Computed values

Hg3CdSeTe3 (Pmm2); r2SCAN meta-GGA; density: 7.198 g/cm³; average distance from each atom to its closest neighbor: 2.764 Å; cell parameter a: 4.588 Å; lattice parameter b: 9.173 Å; unit cell dimension c: 6.446 Å; mean bond length between the Cd site and its 4 nearest neighbours: 2.826 Å
Ca2BaF6 (Immm); optB88-vdW (remark: doubtful); harmonic mean of the directional hole effective masses: 3.304 m₀
HfCd6O8 (Fm-3m); HSE06 hybrid DFT; cell volume per atom: 14 A^3/atom
CoK2F2Br2 (C2/m); HSE06 hybrid DFT (remark: without LO-TO splitting); highest phonon wavenumber at q = 0 (without LO–TO splitting): 467 cm-1
GaZnZrHf (I-4m2); WC; density of states N(E) averaged over approximately E_F ± 0.2 eV: 0.718 states/eV per atom; ⟨v_F⟩: 3.870 10⁵ m/s
Zr2CTe (P63/mmc); HSE06 hybrid DFT; formation energy: -1.1 eV atom⁻¹
Ga2InGe (R-3m); r2SCAN meta-GGA; cell volume per atom: 21 A^3/atom
MgGe2I6 (C2/m); HISS; computed E_g^dir: 3.262 eV